Computed values

Formula; Symmetry; Theory; Result
rubidium thallium iridium chloride RbTlIrCl6; P312, #149; r²SCAN+rVV10; "closest Ir–Cl contact distance 2.33 angstrom; closest Tl–Cl contact distance 2.93 angstrom; closest Rb–Cl contact distance 3.22 angstrom"
Fe-Ni-Pt compound FeNi2Pt; I4/mmm, #139; r²SCAN; "closest Fe–Ni contact distance 2.58 angstrom; closest Ni–Pt contact distance 2.58 angstrom"
B2F8Na; C2/m, #12; r²SCAN+rVV10; "closest B–F contact distance 1.37 angstrom; closest Na–F contact distance 2.29 angstrom"
vanadium tungsten sulfide V4WS8; P63/mmc, #194; r²SCAN; "closest V–S contact distance 2.32 angstrom; closest W–S contact distance 2.41 angstrom"